First-principles data

Formula & System & Theory & Remark & Binding energy (positive if bound) relative to a free S atom (charge -1 before and after) [eV] & Binding energy (positive if bound) relative to a free S atom (Fermi level at the CBM of GaN) [eV] \\
\hline
a Si dangling bond (backed by three N) with added S near the interface of Si3N4 on the polar faces of GaN & 1.0 Å into the amorphous Si3N4 from interface 2, the N face, (000-1), of GaN against Si3N4 & HISS & one site in one model; the site was built around H, so may be tight; a lower structure may be missing; the passivant also bonds to other atoms; not checked against measurements & 4.80 & 4.80 \\